Relaxed structures from a DFT study of the etch step (*N)2Si(OH)2 + H2O(g) → (*N)Si(OH)3 + *NH (H2O breaking the Si-N back bond, with a neighbouring group of the surface as the proton's relay; once the site has reacted with 1 H2O) on amorphous Si3N4 with 4.3 NH2 and 4.3 NH per nm²

They can include metastable forms, forms that only their symmetry keeps from distorting, and reference structures, such as a clean host or a free molecule. Many lattices were held, and may come from another functional. Learned potentials proposed many of the starting structures, and made any amorphous part.

A slab (31 H, 45 N, 3 O and 31 Si atoms), relaxed in r2SCAN+rVV10 with the first 39 atoms held:
110
Lattice="10.7284 0 0 0.5929 10.8538 0 0 0 25" pbc="T T F"
H 2.188 4.547 6
H 5.754 2.33 6.18
H 10.494 4.261 6.169
H 3.997 7.335 6.398
H 6.981 8.052 6.418
H 3.483 2.948 6.589
H 6.258 10.457 6.727
H 5.228 4.859 6.786
Si 1.007 4.577 6.898
H 1.956 8.568 7.009
H 10.335 1.802 7.179
N 3.734 6.919 7.282
Si 5.192 1.868 7.478
N 3.711 2.662 7.536
N 8.811 6.255 7.483
H 2.967 10.382 7.474
N 5.474 0.144 7.553
H 8.732 0.884 7.606
H 11.187 8.916 7.608
N 0.959 6.191 7.706
Si 7.428 7.49 7.714
N 8.138 0.096 7.828
Si 4.791 5.75 7.882
Si 2.231 7.385 7.867
N 10.335 8.554 8.019
N 1.193 3.546 8.275
Si 10.277 6.88 8.401
N 3.258 10.443 8.433
Si 10.619 2.415 8.501
N 6.178 6.616 8.522
Si 6.697 0.455 8.707
N 6.376 2.136 8.839
Si 2.889 3.427 8.774
Si 9.291 9.658 8.783
Si 8.696 4.95 8.914
N 7.897 8.588 8.904
N 9.094 3.269 8.985
N 3.942 4.813 9.137
N 2.371 7.853 9.543
Si 2.253 0.783 9.636
N 0.536 1.14 9.561
Si 3.504 9.253 9.622
Si 7.461 3.052 9.829
N 9.814 5.969 9.791
N 7.273 4.754 9.867
N 3.047 2.266 10.006
N 5.002 8.619 9.985
Si 6.665 8.913 10.056
Si 6.445 6.209 10.21
N 9.657 10.437 10.303
N 7.115 10.536 10.345
Si 3.929 5.092 10.83
N 3.448 10.544 10.825
Si 10.482 0.304 10.874
Si 1.989 7.072 11.131
N 7.109 7.566 11.08
N 5.031 6.281 11.243
N 2.31 5.329 11.337
N 7.676 2.577 11.472
Si 10.07 5.796 11.452
Si 8.439 10.348 11.524
Si 3.669 2.439 11.602
N 4.65 3.785 11.583
Si 4.717 7.933 11.594
N 1 9.825 11.715
N 10.52 4.147 11.837
N 0.403 7.126 11.773
N 10.123 1.411 12.109
N 4.783 1.27 12.175
Si 9.304 2.886 12.247
N 3.063 8.021 12.151
Si 4.526 10.657 12.201
Si 1.437 4.166 12.412
N 8.99 8.896 12.438
H 5.095 3.992 12.476
N 8.77 6.045 12.531
Si 10.687 8.652 12.474
N 5.425 9.232 12.492
Si 6.44 1.815 12.554
Si 7.95 7.525 12.557
N 2.28 2.64 12.656
N 7.37 0.422 12.882
Si 2.237 9.447 12.86
H 10.445 1.115 13.023
H 8.636 5.356 13.263
H 5.732 9.049 13.445
N 3.274 10.714 13.435
H 7.904 10.745 13.739
N 6.127 2.848 13.879
N 9.006 3.26 13.92
N 0.95 8.888 13.923
Si 2.259 1.452 13.965
N 1.371 4.85 14.035
N 7.057 7.597 14.047
H 0.774 5.672 14.07
H 6.843 3.419 14.302
H 2.295 5.16 14.333
H 6.572 6.752 14.326
H 9.869 3.538 14.378
H 8.605 2.502 14.462
H 5.34 2.631 14.482
H 1.091 8.176 14.63
O 0.76 1.334 14.668
H 7.589 7.942 14.836
H 0.524 0.413 14.861
O 3.333 1.928 15.105
H 1.328 3.955 15.697
H 2.916 2.537 15.755
O 1.578 3.509 16.539
H 0.982 2.751 16.575

A slab (31 H, 45 N, 3 O and 31 Si atoms), relaxed in r2SCAN+rVV10 with the first 39 atoms held:
110
Lattice="10.7284 0 0 0.5929 10.8538 0 0 0 25" pbc="T T F"
H 2.188 4.547 6
H 5.754 2.33 6.18
H 10.494 4.261 6.169
H 3.997 7.335 6.398
H 6.981 8.052 6.418
H 3.483 2.948 6.589
H 6.258 10.457 6.727
H 5.228 4.859 6.786
Si 1.007 4.577 6.898
H 1.956 8.568 7.009
H 10.335 1.802 7.179
N 3.734 6.919 7.282
Si 5.192 1.868 7.478
N 3.711 2.662 7.536
N 8.811 6.255 7.483
H 2.967 10.382 7.474
N 5.474 0.144 7.553
H 8.732 0.884 7.606
H 11.187 8.916 7.608
N 0.959 6.191 7.706
Si 7.428 7.49 7.714
N 8.138 0.096 7.828
Si 4.791 5.75 7.882
Si 2.231 7.385 7.867
N 10.335 8.554 8.019
N 1.193 3.546 8.275
Si 10.277 6.88 8.401
N 3.258 10.443 8.433
Si 10.619 2.415 8.501
N 6.178 6.616 8.522
Si 6.697 0.455 8.707
N 6.376 2.136 8.839
Si 2.889 3.427 8.774
Si 9.291 9.658 8.783
Si 8.696 4.95 8.914
N 7.897 8.588 8.904
N 9.094 3.269 8.985
N 3.942 4.813 9.137
N 2.371 7.853 9.543
Si 2.256 0.783 9.638
N 0.536 1.148 9.589
Si 3.49 9.26 9.639
Si 7.469 3.046 9.831
N 9.795 5.98 9.781
N 7.272 4.746 9.865
N 3.08 2.245 9.988
N 4.992 8.636 10.002
Si 6.66 8.906 10.052
Si 6.446 6.202 10.208
N 9.663 10.442 10.318
N 7.112 10.531 10.345
Si 3.918 5.097 10.827
Si 10.498 0.289 10.904
N 3.403 10.55 10.863
Si 1.964 7.074 11.099
N 7.108 7.561 11.067
N 5.033 6.274 11.23
N 2.287 5.363 11.272
Si 10.02 5.798 11.436
N 7.694 2.56 11.476
Si 8.425 10.334 11.52
Si 3.651 2.436 11.607
N 4.609 3.794 11.619
Si 4.717 7.918 11.599
N 10.491 4.159 11.785
N 11.103 7.111 11.751
N 0.972 9.796 11.768
N 3.052 7.976 12.129
N 4.749 1.258 12.211
N 10.238 1.429 12.167
Si 9.33 2.891 12.261
Si 4.482 10.64 12.252
Si 1.406 4.288 12.376
N 8.952 8.885 12.444
H 1.492 2.044 12.515
H 5.081 4.007 12.495
N 8.718 6.028 12.516
Si 10.643 8.612 12.484
N 5.434 9.216 12.507
Si 6.433 1.805 12.555
N 2.223 2.767 12.552
Si 7.907 7.512 12.571
N 7.398 0.431 12.883
Si 2.213 9.331 12.882
H 10.203 0.956 13.066
H 8.68 5.379 13.295
H 5.528 9.021 13.5
N 3.279 10.506 13.519
H 7.89 10.733 13.724
N 6.142 2.853 13.876
N 9.058 3.262 13.934
N 0.916 8.763 13.941
N 1.28 4.879 13.997
H 0.939 5.824 14.115
N 7.025 7.494 14.052
H 2.755 2.4 14.267
H 6.89 3.392 14.287
H 9.914 3.624 14.355
H 8.706 2.511 14.517
H 5.387 2.626 14.512
H 6.85 6.603 14.494
H 2.067 4.721 14.615
H 1.052 8 14.594
H 7.201 8.201 14.75
Si 2.513 0.383 15.057
O 3.07 1.912 15.069
H 1.066 10.413 15.146
O 0.926 0.367 15.46
O 4.022 10.37 16.11
H 3.977 10.647 17.028

A slab (31 H, 45 N, 3 O and 31 Si atoms), relaxed in r2SCAN+rVV10 with the first 39 atoms held:
110
Lattice="10.7284 0 0 0.5929 10.8538 0 0 0 25" pbc="T T F"
H 2.188 4.547 6
H 5.754 2.33 6.18
H 10.494 4.261 6.169
H 3.997 7.335 6.398
H 6.981 8.052 6.418
H 3.483 2.948 6.589
H 6.258 10.457 6.727
H 5.228 4.859 6.786
Si 1.007 4.577 6.898
H 1.956 8.568 7.009
H 10.335 1.802 7.179
N 3.734 6.919 7.282
Si 5.192 1.868 7.478
N 3.711 2.662 7.536
N 8.811 6.255 7.483
H 2.967 10.382 7.474
N 5.474 0.144 7.553
H 8.732 0.884 7.606
H 11.187 8.916 7.608
N 0.959 6.191 7.706
Si 7.428 7.49 7.714
N 8.138 0.096 7.828
Si 4.791 5.75 7.882
Si 2.231 7.385 7.867
N 10.335 8.554 8.019
N 1.193 3.546 8.275
Si 10.277 6.88 8.401
N 3.258 10.443 8.433
Si 10.619 2.415 8.501
N 6.178 6.616 8.522
Si 6.697 0.455 8.707
N 6.376 2.136 8.839
Si 2.889 3.427 8.774
Si 9.291 9.658 8.783
Si 8.696 4.95 8.914
N 7.897 8.588 8.904
N 9.094 3.269 8.985
N 3.942 4.813 9.137
N 2.371 7.853 9.543
Si 2.258 0.787 9.633
N 0.541 1.154 9.592
Si 3.487 9.258 9.64
Si 7.467 3.047 9.831
N 9.793 5.98 9.783
N 7.271 4.746 9.865
N 3.081 2.251 9.991
N 4.99 8.638 10.012
Si 6.659 8.903 10.051
Si 6.444 6.203 10.208
N 9.672 10.447 10.312
N 7.114 10.529 10.343
Si 3.91 5.102 10.824
Si 10.506 0.286 10.908
N 3.404 10.555 10.853
Si 1.965 7.089 11.112
N 7.108 7.558 11.063
N 5.029 6.272 11.228
N 2.284 5.369 11.277
Si 10.018 5.809 11.442
N 7.681 2.565 11.48
Si 8.434 10.327 11.511
Si 3.642 2.436 11.612
N 4.601 3.798 11.633
Si 4.712 7.913 11.61
N 11.102 7.118 11.747
N 10.486 4.164 11.792
N 0.988 9.8 11.774
N 3.051 7.993 12.145
N 4.746 1.254 12.199
N 10.232 1.433 12.17
Si 4.491 10.625 12.214
Si 9.323 2.896 12.258
Si 1.402 4.294 12.382
N 8.955 8.882 12.419
H 1.474 2.042 12.493
H 5.066 4.065 12.491
N 8.725 6.043 12.532
Si 10.649 8.618 12.494
N 5.452 9.209 12.508
Si 6.43 1.785 12.551
N 2.21 2.759 12.558
Si 7.898 7.521 12.572
N 7.409 0.424 12.875
Si 2.203 9.35 12.941
H 10.129 0.931 13.048
H 8.652 5.359 13.278
H 5.475 9.076 13.514
N 3.314 10.513 13.523
H 7.877 10.713 13.705
N 9.023 3.276 13.925
N 0.899 8.779 13.939
N 6.146 2.694 13.984
N 1.296 4.894 14
N 7.006 7.463 14.048
H 1.028 5.866 14.106
H 2.649 2.31 14.258
H 5.201 2.82 14.325
H 6.789 3.405 14.301
H 9.865 3.646 14.365
H 8.631 2.548 14.511
H 2.076 4.692 14.614
H 7.197 6.666 14.639
H 6.913 8.286 14.627
H 0.978 8.147 14.722
Si 3.18 0.296 15.038
O 3.024 1.919 15.089
H 5.35 0.756 15.182
O 5.377 10.834 15.299
O 2.897 10.372 16.171
H 3 10.668 17.078

A slab (31 H, 45 N, 3 O and 31 Si atoms), relaxed in r2SCAN+rVV10 with the first 39 atoms held:
110
Lattice="10.7284 0 0 0.5929 10.8538 0 0 0 25" pbc="T T F"
H 2.188 4.547 6
H 5.754 2.33 6.18
H 10.494 4.261 6.169
H 3.997 7.335 6.398
H 6.981 8.052 6.418
H 3.483 2.948 6.589
H 6.258 10.457 6.727
H 5.228 4.859 6.786
Si 1.007 4.577 6.898
H 1.956 8.568 7.009
H 10.335 1.802 7.179
N 3.734 6.919 7.282
Si 5.192 1.868 7.478
N 3.711 2.662 7.536
N 8.811 6.255 7.483
H 2.967 10.382 7.474
N 5.474 0.144 7.553
H 8.732 0.884 7.606
H 11.187 8.916 7.608
N 0.959 6.191 7.706
Si 7.428 7.49 7.714
N 8.138 0.096 7.828
Si 4.791 5.75 7.882
Si 2.231 7.385 7.867
N 10.335 8.554 8.019
N 1.193 3.546 8.275
Si 10.277 6.88 8.401
N 3.258 10.443 8.433
Si 10.619 2.415 8.501
N 6.178 6.616 8.522
Si 6.697 0.455 8.707
N 6.376 2.136 8.839
Si 2.889 3.427 8.774
Si 9.291 9.658 8.783
Si 8.696 4.95 8.914
N 7.897 8.588 8.904
N 9.094 3.269 8.985
N 3.942 4.813 9.137
N 2.371 7.853 9.543
Si 2.257 0.782 9.637
N 0.538 1.147 9.588
Si 3.489 9.261 9.638
Si 7.471 3.045 9.831
N 9.798 5.974 9.78
N 7.274 4.747 9.871
N 3.083 2.244 9.982
N 4.99 8.629 9.983
Si 6.656 8.912 10.054
Si 6.445 6.203 10.206
N 9.67 10.437 10.318
N 7.12 10.533 10.343
Si 3.927 5.098 10.828
Si 10.508 0.277 10.907
N 3.411 10.554 10.862
Si 1.97 7.079 11.103
N 7.107 7.562 11.069
N 5.036 6.279 11.239
N 2.301 5.363 11.291
Si 10.034 5.792 11.433
N 7.704 2.551 11.472
Si 8.435 10.328 11.52
Si 3.673 2.435 11.589
N 4.634 3.791 11.6
Si 4.708 7.929 11.587
N 11.108 7.107 11.735
N 10.501 4.15 11.784
N 0.984 9.785 11.768
N 3.055 7.984 12.134
N 4.757 1.256 12.206
N 10.247 1.417 12.169
Si 9.342 2.874 12.252
Si 4.475 10.645 12.261
Si 1.415 4.277 12.371
N 8.966 8.878 12.442
H 1.542 2.036 12.545
H 5.1 3.993 12.483
N 8.751 6.042 12.53
Si 10.657 8.602 12.488
N 5.428 9.229 12.477
Si 6.443 1.796 12.551
N 2.261 2.771 12.556
Si 7.92 7.515 12.558
N 7.4 0.419 12.884
Si 2.202 9.328 12.916
H 10.249 0.95 13.074
H 8.616 5.351 13.259
H 5.715 9.031 13.434
N 3.266 10.524 13.534
H 7.901 10.721 13.727
N 6.159 2.86 13.864
N 9.067 3.256 13.927
N 0.916 8.738 13.932
N 1.26 4.837 14.012
N 7.013 7.574 14.038
H 0.83 5.749 14.121
H 3.153 2.425 14.268
H 6.928 3.385 14.256
H 9.888 3.698 14.338
H 6.45 6.762 14.264
H 8.744 2.508 14.529
H 5.461 2.581 14.545
H 2.108 4.815 14.569
H 1.03 8.034 14.648
H 7.549 7.839 14.855
Si 2.406 0.546 14.974
O 3.387 1.859 15.036
H 0.761 2.028 14.985
O 0.846 1.074 15.095
O 3.303 10.404 16.23
H 2.925 10.672 17.071

A slab (31 H, 45 N, 3 O and 31 Si atoms), relaxed in r2SCAN+rVV10 with the first 39 atoms held:
110
Lattice="10.7284 0 0 0.5929 10.8538 0 0 0 25" pbc="T T F"
H 2.188 4.547 6
H 5.754 2.33 6.18
H 10.494 4.261 6.169
H 3.997 7.335 6.398
H 6.981 8.052 6.418
H 3.483 2.948 6.589
H 6.258 10.457 6.727
H 5.228 4.859 6.786
Si 1.007 4.577 6.898
H 1.956 8.568 7.009
H 10.335 1.802 7.179
N 3.734 6.919 7.282
Si 5.192 1.868 7.478
N 3.711 2.662 7.536
N 8.811 6.255 7.483
H 2.967 10.382 7.474
N 5.474 0.144 7.553
H 8.732 0.884 7.606
H 11.187 8.916 7.608
N 0.959 6.191 7.706
Si 7.428 7.49 7.714
N 8.138 0.096 7.828
Si 4.791 5.75 7.882
Si 2.231 7.385 7.867
N 10.335 8.554 8.019
N 1.193 3.546 8.275
Si 10.277 6.88 8.401
N 3.258 10.443 8.433
Si 10.619 2.415 8.501
N 6.178 6.616 8.522
Si 6.697 0.455 8.707
N 6.376 2.136 8.839
Si 2.889 3.427 8.774
Si 9.291 9.658 8.783
Si 8.696 4.95 8.914
N 7.897 8.588 8.904
N 9.094 3.269 8.985
N 3.942 4.813 9.137
N 2.371 7.853 9.543
Si 2.256 0.783 9.638
N 0.536 1.148 9.588
Si 3.49 9.26 9.639
Si 7.469 3.046 9.832
N 9.795 5.981 9.782
N 7.272 4.746 9.865
N 3.08 2.244 9.987
N 4.992 8.637 10.004
Si 6.66 8.906 10.051
Si 6.445 6.202 10.208
N 9.662 10.443 10.318
N 7.111 10.531 10.345
Si 3.918 5.097 10.827
Si 10.497 0.289 10.904
N 3.402 10.55 10.863
Si 1.964 7.074 11.1
N 7.107 7.561 11.067
N 5.032 6.273 11.23
N 2.286 5.363 11.273
Si 10.02 5.798 11.437
N 7.693 2.56 11.476
Si 8.425 10.333 11.52
Si 3.651 2.436 11.607
N 4.608 3.794 11.619
Si 4.718 7.917 11.6
N 10.491 4.16 11.785
N 11.103 7.111 11.751
N 0.971 9.796 11.768
N 3.052 7.976 12.13
N 4.749 1.257 12.211
N 10.238 1.43 12.167
Si 9.33 2.892 12.261
Si 4.481 10.64 12.252
Si 1.405 4.288 12.376
N 8.951 8.884 12.443
H 1.492 2.044 12.514
H 5.081 4.008 12.495
N 8.718 6.029 12.516
Si 10.642 8.612 12.483
N 5.433 9.215 12.512
Si 6.433 1.805 12.555
N 2.223 2.766 12.552
Si 7.905 7.512 12.572
N 7.399 0.431 12.883
Si 2.212 9.331 12.882
H 10.201 0.956 13.066
H 8.679 5.377 13.294
H 5.507 9.022 13.507
N 3.278 10.506 13.519
H 7.892 10.734 13.725
N 6.142 2.851 13.877
N 9.057 3.263 13.934
N 0.915 8.763 13.941
N 1.28 4.878 13.997
H 0.936 5.822 14.116
N 7.021 7.484 14.051
H 2.752 2.399 14.268
H 6.888 3.393 14.288
H 9.914 3.623 14.355
H 8.704 2.512 14.517
H 5.385 2.625 14.512
H 6.883 6.593 14.506
H 2.067 4.721 14.614
H 1.051 8 14.594
H 7.159 8.21 14.738
Si 2.515 0.381 15.057
O 3.069 1.912 15.069
H 1.068 10.408 15.15
O 0.929 0.361 15.466
O 4.029 10.37 16.107
H 3.988 10.647 17.025

A slab (31 H, 45 N, 3 O and 31 Si atoms), relaxed in r2SCAN+rVV10 with the first 39 atoms held:
110
Lattice="10.7284 0 0 0.5929 10.8538 0 0 0 25" pbc="T T F"
H 2.188 4.547 6
H 5.754 2.33 6.18
H 10.494 4.261 6.169
H 3.997 7.335 6.398
H 6.981 8.052 6.418
H 3.483 2.948 6.589
H 6.258 10.457 6.727
H 5.228 4.859 6.786
Si 1.007 4.577 6.898
H 1.956 8.568 7.009
H 10.335 1.802 7.179
N 3.734 6.919 7.282
Si 5.192 1.868 7.478
N 3.711 2.662 7.536
N 8.811 6.255 7.483
H 2.967 10.382 7.474
N 5.474 0.144 7.553
H 8.732 0.884 7.606
H 11.187 8.916 7.608
N 0.959 6.191 7.706
Si 7.428 7.49 7.714
N 8.138 0.096 7.828
Si 4.791 5.75 7.882
Si 2.231 7.385 7.867
N 10.335 8.554 8.019
N 1.193 3.546 8.275
Si 10.277 6.88 8.401
N 3.258 10.443 8.433
Si 10.619 2.415 8.501
N 6.178 6.616 8.522
Si 6.697 0.455 8.707
N 6.376 2.136 8.839
Si 2.889 3.427 8.774
Si 9.291 9.658 8.783
Si 8.696 4.95 8.914
N 7.897 8.588 8.904
N 9.094 3.269 8.985
N 3.942 4.813 9.137
N 2.371 7.853 9.543
Si 2.256 0.783 9.638
N 0.537 1.149 9.588
Si 3.488 9.26 9.642
Si 7.468 3.046 9.832
N 9.793 5.982 9.783
N 7.272 4.747 9.866
N 3.081 2.244 9.987
N 4.992 8.642 10.014
Si 6.66 8.906 10.048
Si 6.443 6.202 10.209
N 9.662 10.448 10.315
N 7.111 10.53 10.345
Si 3.916 5.096 10.826
Si 10.497 0.291 10.903
N 3.4 10.55 10.864
Si 1.965 7.073 11.099
N 7.101 7.564 11.068
N 5.029 6.272 11.227
N 2.285 5.361 11.271
Si 10.017 5.802 11.44
N 7.691 2.561 11.477
Si 8.426 10.334 11.518
Si 3.65 2.435 11.607
N 4.608 3.793 11.62
Si 4.722 7.914 11.607
N 11.104 7.112 11.749
N 10.487 4.162 11.787
N 0.969 9.797 11.767
N 3.052 7.975 12.131
N 4.748 1.254 12.209
N 10.238 1.431 12.167
Si 9.328 2.891 12.26
Si 4.48 10.637 12.251
Si 1.402 4.288 12.375
N 8.949 8.884 12.433
H 1.491 2.043 12.512
H 5.077 4.011 12.496
N 8.723 6.039 12.527
Si 10.639 8.612 12.479
N 5.428 9.208 12.536
Si 6.432 1.803 12.557
N 2.221 2.766 12.551
Si 7.896 7.516 12.574
N 7.399 0.429 12.882
Si 2.209 9.329 12.881
H 10.206 0.96 13.067
H 8.658 5.362 13.28
H 5.416 9.026 13.537
N 3.275 10.504 13.518
H 7.895 10.731 13.723
N 6.137 2.842 13.881
N 9.052 3.265 13.932
N 0.911 8.761 13.938
N 1.28 4.878 13.996
N 7.003 7.449 14.047
H 0.925 5.818 14.118
H 2.743 2.4 14.267
H 6.87 3.402 14.291
H 9.909 3.62 14.358
H 8.686 2.52 14.515
H 5.368 2.629 14.505
H 2.073 4.732 14.608
H 7.078 6.595 14.581
H 1.047 7.996 14.589
H 6.977 8.239 14.675
Si 2.516 0.38 15.056
O 3.064 1.912 15.066
H 1.073 10.398 15.155
O 0.934 0.351 15.472
O 4.043 10.374 16.1
H 4.077 10.701 17.002

A slab (31 H, 45 N, 3 O and 31 Si atoms), relaxed in r2SCAN+rVV10 with the first 39 atoms held:
110
Lattice="10.7284 0 0 0.5929 10.8538 0 0 0 25" pbc="T T F"
H 2.188 4.547 6
H 5.754 2.33 6.18
H 10.494 4.261 6.169
H 3.997 7.335 6.398
H 6.981 8.052 6.418
H 3.483 2.948 6.589
H 6.258 10.457 6.727
H 5.228 4.859 6.786
Si 1.007 4.577 6.898
H 1.956 8.568 7.009
H 10.335 1.802 7.179
N 3.734 6.919 7.282
Si 5.192 1.868 7.478
N 3.711 2.662 7.536
N 8.811 6.255 7.483
H 2.967 10.382 7.474
N 5.474 0.144 7.553
H 8.732 0.884 7.606
H 11.187 8.916 7.608
N 0.959 6.191 7.706
Si 7.428 7.49 7.714
N 8.138 0.096 7.828
Si 4.791 5.75 7.882
Si 2.231 7.385 7.867
N 10.335 8.554 8.019
N 1.193 3.546 8.275
Si 10.277 6.88 8.401
N 3.258 10.443 8.433
Si 10.619 2.415 8.501
N 6.178 6.616 8.522
Si 6.697 0.455 8.707
N 6.376 2.136 8.839
Si 2.889 3.427 8.774
Si 9.291 9.658 8.783
Si 8.696 4.95 8.914
N 7.897 8.588 8.904
N 9.094 3.269 8.985
N 3.942 4.813 9.137
N 2.371 7.853 9.543
Si 2.257 0.783 9.638
N 0.537 1.147 9.587
Si 3.489 9.26 9.641
Si 7.469 3.046 9.832
N 9.794 5.981 9.782
N 7.272 4.747 9.865
N 3.082 2.244 9.986
N 4.992 8.639 10.007
Si 6.659 8.907 10.051
Si 6.444 6.202 10.208
N 9.663 10.445 10.317
N 7.112 10.531 10.344
Si 3.917 5.097 10.826
Si 10.498 0.289 10.904
N 3.403 10.551 10.865
Si 1.964 7.073 11.098
N 7.105 7.563 11.068
N 5.032 6.273 11.229
N 2.285 5.362 11.269
Si 10.017 5.8 11.438
N 7.692 2.56 11.476
Si 8.426 10.335 11.519
Si 3.651 2.436 11.605
N 4.608 3.794 11.619
Si 4.719 7.917 11.602
N 11.103 7.112 11.749
N 10.488 4.162 11.787
N 0.972 9.795 11.768
N 3.052 7.974 12.13
N 4.747 1.257 12.213
N 10.237 1.43 12.166
Si 9.328 2.89 12.261
Si 4.478 10.639 12.258
Si 1.403 4.29 12.374
N 8.951 8.886 12.438
H 1.487 2.046 12.499
N 2.22 2.767 12.546
H 5.081 4.009 12.495
N 8.717 6.032 12.52
Si 10.641 8.612 12.48
N 5.431 9.214 12.518
Si 6.431 1.803 12.557
Si 7.903 7.515 12.572
N 7.397 0.429 12.882
Si 2.211 9.326 12.882
H 10.241 0.974 13.075
H 8.673 5.373 13.291
H 5.491 9.02 13.514
N 3.275 10.5 13.525
H 7.904 10.736 13.727
N 6.141 2.847 13.879
N 9.056 3.262 13.934
N 0.91 8.762 13.939
N 1.284 4.88 13.994
H 0.938 5.823 14.116
N 7.021 7.488 14.054
H 2.73 2.413 14.252
H 6.881 3.398 14.29
H 9.914 3.617 14.356
H 8.7 2.511 14.516
H 5.375 2.634 14.507
H 6.95 6.608 14.543
H 2.073 4.725 14.609
H 1.043 8.004 14.598
H 7.137 8.24 14.718
Si 2.44 0.407 15.041
O 3.024 1.925 15.063
H 0.994 10.445 15.071
O 0.829 0.428 15.348
O 3.861 10.391 16.161
H 3.806 10.716 17.063

A slab (31 H, 45 N, 3 O and 31 Si atoms), relaxed in r2SCAN+rVV10 with the first 39 atoms held:
110
Lattice="10.7284 0 0 0.5929 10.8538 0 0 0 25" pbc="T T F"
H 2.188 4.547 6
H 5.754 2.33 6.18
H 10.494 4.26 6.169
H 3.997 7.335 6.398
H 6.981 8.052 6.418
H 3.483 2.948 6.589
H 6.258 10.457 6.727
H 5.228 4.858 6.786
Si 1.007 4.578 6.898
H 1.956 8.568 7.009
H 10.335 1.802 7.178
N 3.734 6.919 7.282
Si 5.192 1.868 7.478
N 3.711 2.662 7.536
N 8.811 6.255 7.483
H 2.967 10.382 7.474
N 5.474 0.144 7.553
H 8.732 0.884 7.606
H 11.187 8.916 7.608
N 0.959 6.191 7.706
Si 7.428 7.49 7.714
N 8.138 0.096 7.828
Si 4.791 5.75 7.882
Si 2.231 7.385 7.867
N 10.335 8.554 8.019
N 1.193 3.546 8.276
Si 10.277 6.88 8.401
N 3.258 10.443 8.433
Si 10.619 2.415 8.501
N 6.178 6.616 8.522
Si 6.696 0.455 8.708
N 6.376 2.136 8.84
Si 2.89 3.427 8.774
Si 9.291 9.658 8.783
Si 8.696 4.95 8.914
N 7.897 8.588 8.904
N 9.094 3.269 8.985
N 3.942 4.813 9.137
N 2.371 7.853 9.543
Si 2.256 0.784 9.637
N 0.537 1.149 9.588
Si 3.489 9.26 9.641
Si 7.468 3.047 9.832
N 9.793 5.982 9.783
N 7.272 4.747 9.865
N 3.081 2.245 9.988
N 4.992 8.643 10.015
Si 6.66 8.905 10.048
Si 6.443 6.202 10.208
N 9.662 10.447 10.315
N 7.11 10.529 10.346
Si 3.917 5.095 10.826
Si 10.497 0.291 10.903
N 3.4 10.55 10.863
Si 1.966 7.073 11.101
N 7.101 7.564 11.068
N 5.029 6.272 11.226
N 2.286 5.361 11.273
Si 10.018 5.802 11.44
N 7.691 2.562 11.477
Si 8.426 10.333 11.518
Si 3.651 2.435 11.608
N 4.61 3.792 11.618
Si 4.723 7.914 11.607
N 11.105 7.113 11.75
N 10.488 4.162 11.786
N 0.969 9.797 11.767
N 3.053 7.976 12.131
N 4.75 1.253 12.206
N 10.238 1.431 12.168
Si 4.482 10.637 12.248
Si 9.328 2.893 12.259
Si 1.403 4.287 12.377
N 8.949 8.883 12.433
H 1.495 2.041 12.522
H 5.077 4.01 12.496
N 8.724 6.039 12.527
Si 10.64 8.612 12.481
N 5.43 9.208 12.538
Si 6.433 1.803 12.556
N 2.224 2.766 12.554
Si 7.895 7.515 12.575
N 7.401 0.43 12.881
Si 2.21 9.331 12.881
H 10.181 0.95 13.061
H 8.655 5.358 13.276
H 5.411 9.029 13.539
N 3.277 10.507 13.514
H 7.899 10.733 13.724
N 6.136 2.842 13.88
N 9.051 3.269 13.931
N 0.914 8.762 13.939
N 1.275 4.875 13.998
N 7 7.442 14.046
H 0.914 5.812 14.12
H 2.754 2.389 14.281
H 6.867 3.404 14.289
H 9.908 3.623 14.357
H 8.678 2.529 14.515
H 5.369 2.625 14.505
H 2.069 4.734 14.61
H 7.088 6.591 14.583
H 1.051 7.994 14.586
H 6.951 8.234 14.67
Si 2.568 0.359 15.068
O 3.089 1.901 15.074
H 1.13 10.363 15.205
O 1.009 0.29 15.554
O 4.163 10.36 16.054
H 4.227 10.665 16.962
